Computed values

Formula & Case & Theory & Remark & Result \\
\hline
one Sn atom on free-standing monolayer 1T-HfS2 with two S vacancies, one in each face and as close as they can be & - & rev-vdW-DF2 on r²SCAN+rVV10 geometries & the same calculation in r2SCAN+rVV10 missed its lab check; may not be converged & E$_{b}$ at the lowest-energy site, relative to the free atom (positive = bound) 3.01 eV; energy at the top of the pass-through barrier, relative to the atom far from the sheet -2.14 eV; ΔE$_{min}$ (ref. adatom on pristine sheet) -0.76 eV; energy at the top of the pass-through path measured from the adatom state on the pristine monolayer 0.11 eV \\
amorphous InGaZnO4 of low density (5.24 g/cm³) & O atom (neighbours Ga at 1.82 Å (which has 4 O), In at 2.15 Å (6 O), In at 2.18 Å (5 O)), defect-free, quenched sample 4 & r²SCAN & not checked against measurements; a learned potential made the glass & initial-state ΔBE(O 1s) vs. the O mean in the defect-free film -0.49 eV \\